Computed values

Crystal; Space group; System; Method; Result
EuI3O9; P21/c; 151Eu Mössbauer spectrum; r²SCAN; Eu Mössbauer isomer shift with respect to EuF₃ 0.7 mm/s
EuYTl2; P4/mmm; 151Eu Mössbauer spectrum; r²SCAN; "Eu Mössbauer isomer shift with respect to EuF₃ -9.2 mm/s; Eu Mössbauer quadrupole coupling constant e²qQ -4.82 mm/s; electric field gradient (EFG) Vzz at europium nuclei -3.83 ×10²¹ V/m²; asymmetry parameter of the electric field gradient at Eu 0.00"
Cl9 Cs3 Eu2; P3̄m1; 151Eu Mössbauer spectroscopy; r²SCAN+rVV10; Eu Mössbauer isomer shift with respect to EuF₃ 0.8 mm/s
EuMgRh; P-62m; 151Eu Mössbauer spectrum; r²SCAN; "Eu Mössbauer isomer shift with respect to EuF₃ -3.4 mm/s; Eu Mössbauer quadrupole coupling constant e²qQ -4.27 mm/s; electric field gradient (EFG) Vzz at europium nuclei -3.40 ×10²¹ V/m²; asymmetry parameter of the electric field gradient at Eu 0.79"
As4 Eu1 Na5 Ta1; Cc; 151Eu Mössbauer spectroscopy; r²SCAN+rVV10; "Eu Mössbauer isomer shift with respect to EuF₃ -9.8 mm/s; Eu Mössbauer quadrupole coupling constant e²qQ -11.50 mm/s; electric field gradient (EFG) Vzz at europium nuclei -9.15 ×10²¹ V/m²; asymmetry parameter of the electric field gradient at Eu 0.32"
Cr1 Eu1 O8 P2; C2/c; 151Eu Mössbauer spectroscopy; r²SCAN; Eu Mössbauer isomer shift with respect to EuF₃ -3.2 mm/s
EuPd2Ge; Pnma; 151Eu Mössbauer spectrum; r²SCAN; "Eu Mössbauer isomer shift with respect to EuF₃ -6.6 mm/s; Eu Mössbauer quadrupole coupling constant e²qQ 12.31 mm/s; electric field gradient (EFG) Vzz at europium nuclei 9.79 ×10²¹ V/m²; asymmetry parameter of the electric field gradient at Eu 0.54"
Eu(SO4)(OH); P21/c; 151Eu Mössbauer spectrum; r²SCAN; Eu Mössbauer isomer shift with respect to EuF₃ 0.6 mm/s
Eu2 S4 Sn1; Pbam; 151Eu Mössbauer spectroscopy; r²SCAN+rVV10; "Eu Mössbauer isomer shift with respect to EuF₃ -9.0 mm/s; Eu Mössbauer quadrupole coupling constant e²qQ -10.75 mm/s; electric field gradient (EFG) Vzz at europium nuclei -8.55 ×10²¹ V/m²; asymmetry parameter of the electric field gradient at Eu 0.36"
MgCu2-type EuAl₂; -; 151Eu Mössbauer spectroscopy; r²SCAN; "Eu Mössbauer isomer shift with respect to EuF₃ -6.4 mm/s; Eu Mössbauer quadrupole coupling constant e²qQ -2.73 mm/s; electric field gradient (EFG) Vzz at europium nuclei -2.17 ×10²¹ V/m²; asymmetry parameter of the electric field gradient at Eu 0.66"
Eu1 Ga4 Na1; P6̄m2; 151Eu Mössbauer spectroscopy; r²SCAN; "Eu Mössbauer isomer shift with respect to EuF₃ -8.0 mm/s; Eu Mössbauer quadrupole coupling constant e²qQ 5.61 mm/s; electric field gradient (EFG) Vzz at europium nuclei 4.46 ×10²¹ V/m²; asymmetry parameter of the electric field gradient at Eu 0.04"
As2 Eu1 O6; P3̄1m; 151Eu Mössbauer spectroscopy; r²SCAN; "Eu Mössbauer isomer shift with respect to EuF₃ -12.3 mm/s; Eu Mössbauer quadrupole coupling constant e²qQ -20.66 mm/s; electric field gradient (EFG) Vzz at europium nuclei -16.4 ×10²¹ V/m²; asymmetry parameter of the electric field gradient at Eu 0.00"